Calculated properties

Formula	Symmetry	Case	measured	Theory	Remark	Result
CoRhMnGe	F4̄3m	-	-	LDA	-	elastic constant C12 205.6 GPa; elastic constant C44 111.9 GPa; largest spin moment on one atom 3.264 μB; magnetocrystalline anisotropy (positive for an easy axis) 0.000 meV/atom; magnetocrystalline anisotropy per volume (positive for an easy axis) 0.000 MJ/m³; orbital moment of the most magnetic element 0.018 μB
B2 RhFe	-	-	ordered moment = 3.1 μB (ordered, for Fe, ferromagnetic phase, approximate)	vdW-DF-cx	-	elastic constant C12 173.0 GPa; elastic constant C44 110.0 GPa; largest spin moment on one atom 3.192 μB; Poisson's ratio (Hill average) 0.330; longitudinal speed of sound in a polycrystal 5.566 km/s; transverse speed of sound in a polycrystal 2.803 km/s
MoMnNi2	I4/mmm	-	-	r2SCAN	doubtful	elastic constant C12 151.3 GPa; elastic constant C13 158.2 GPa; elastic constant C33 337.2 GPa; elastic constant C44 141.3 GPa; largest spin moment on one atom 3.075 μB; Poisson's ratio (Hill average) 0.287
CrH3	Pm-3m	-	-	r2SCAN	-	elastic constant C12 40.57 GPa; elastic constant C44 108.7 GPa; largest spin moment on one atom 2.878 μB; Poisson's ratio (Hill average) 0.161; longitudinal speed of sound in a polycrystal 8.481 km/s; transverse speed of sound in a polycrystal 5.391 km/s
Mn2GeIn	P4/mmm	-	-	PBEsol	-	elastic constant C12 91.23 GPa; elastic constant C13 89.18 GPa; elastic constant C33 194.4 GPa; elastic constant C44 59.31 GPa; largest spin moment on one atom 1.934 μB; magnetocrystalline anisotropy (positive for an easy axis) 0.050 meV/atom
Ir₂FeMg	Fm3̄m	-	-	r2SCAN	-	elastic constant C12 157.2 GPa; elastic constant C44 134.3 GPa; largest spin moment on one atom 3.366 μB; Poisson's ratio (Hill average) 0.281; longitudinal speed of sound in a polycrystal 5.042 km/s; transverse speed of sound in a polycrystal 2.784 km/s
IrFeNb₂	P4/mmm	-	-	PBEsol	-	elastic constant C12 200.9 GPa; elastic constant C13 224.4 GPa; elastic constant C33 277.8 GPa; elastic constant C44 95.27 GPa; largest spin moment on one atom 1.269 μB; orbital moment of the most magnetic element 0.102 μB
PbAlFe	I4mm	-	-	PBEsol	doubtful: two programs disagree under PBEsol	elastic constant C12 55.07 GPa; elastic constant C13 21.15 GPa; elastic constant C33 23.32 GPa; elastic constant C44 19.42 GPa; largest spin moment on one atom 1.467 μB; Poisson's ratio (Hill average) 0.236
B1 NpTe	-	-	-	LDA	-	elastic constant C12 1.28 GPa; elastic constant C44 9.02 GPa; largest spin moment on one atom 3.800 μB; Poisson's ratio (Hill average) 0.313
GaCoSc₂	P4/mmm	-	-	r2SCAN	-	elastic constant C12 60.16 GPa; elastic constant C13 75.48 GPa; elastic constant C33 116.1 GPa; elastic constant C44 78.69 GPa; largest spin moment on one atom 1.480 μB; Poisson's ratio (Hill average) 0.259
TmCsO₂	R3̄m	-	-	PBEsol	-	elastic constant C12 62.76 GPa; elastic constant C13 36.01 GPa; elastic constant C33 161.9 GPa; elastic constant C44 25.99 GPa; largest spin moment on one atom 1.795 μB; Poisson's ratio (Hill average) 0.290
CoZnSe₂	P4̄m2	-	-	rVV10	not the ground state	elastic constant C12 8.24 GPa; elastic constant C13 15.89 GPa; elastic constant C33 31.02 GPa; elastic constant C44 11.68 GPa; largest spin moment on one atom 2.030 μB; Poisson's ratio (Hill average) 0.278
InSbTe₂	P4/mmm	-	-	PBEsol	-	elastic constant C12 58.96 GPa; elastic constant C44 9.39 GPa
CoIrMnGe	F4̄3m	-	-	r2SCAN	-	elastic constant C12 183.6 GPa; elastic constant C44 111.0 GPa; largest spin moment on one atom 3.545 μB; Poisson's ratio (Hill average) 0.337; longitudinal speed of sound in a polycrystal 5.141 km/s; transverse speed of sound in a polycrystal 2.549 km/s
SnIrCoMg	F4̄3m	in the MgRuIrSn lattice	-	r2SCAN	-	elastic constant C12 108.3 GPa; elastic constant C44 90.53 GPa; largest spin moment on one atom 1.418 μB; Poisson's ratio (Hill average) 0.302; longitudinal speed of sound in a polycrystal 4.434 km/s; transverse speed of sound in a polycrystal 2.360 km/s
Heusler Rh₂MnSi	-	-	-	PBEsol	-	elastic constant C12 232.5 GPa; elastic constant C44 97.18 GPa; largest spin moment on one atom 3.597 μB; Poisson's ratio (Hill average) 0.421; longitudinal speed of sound in a polycrystal 5.591 km/s; transverse speed of sound in a polycrystal 2.059 km/s